Computed values

compound & space group & theory & remark & total magnetic moment per atom [μB per atom] & measured \\
\hline
ZrNbTe4 & P2/m & r2SCAN+D4 & the magnetic order is undecided & 0.0 & - \\
Rb2ZnOS & Cmc2_1 & GGA-PBE & - & 0.0 & - \\
LiCdGe & P-6m2 & r2SCAN meta-GGA & - & 0.0 & - \\
ZnFe5O8 & Pmma & r2SCAN+U & - & 1.1 & Zn0.5Fe2.5O4 (alloy, spinel, Fd-3m): saturation moment per atom 0.829 μB \\
LiMn6Sn6 & P6/mmm & r2SCAN meta-GGA & - & 0.0 & - \\
CH4O2Se & P-1 & r2SCAN+D4 & - & 0.0 & - \\
KBiFe2O5 & Cmc21 & HSE06+D3 & - & 0.0 & - \\
defect chalcopyrite HgAl2Se4 & I-4 & r2SCAN+rVV10 & - & 0.0 & - \\
C4N4S & P-1 & r2SCAN+D4 & - & 0.0 & - \\
FeScF6 & Imma & r2SCAN+U & - & 0.0 & - \\
ZnFeInO4 & P2/m & r2SCAN+U+rVV10 & - & 0.0 & - \\
Li4Pt2SnSi & P-4m2 & r2SCAN meta-GGA & - & 0.0 & - \\
TlBiSe2 & P63/mmc & r2SCAN+rVV10 & - & 0.0 & - \\
AlSCl & P3m1 & rev-vdW-DF2 & - & 0.0 & - \\
hexagonal La(OH)3 & P6_3/m & r2SCAN meta-GGA & - & 0.0 & - \\
Sr2AsF & I-42d & r2SCAN meta-GGA & - & 0.0 & - \\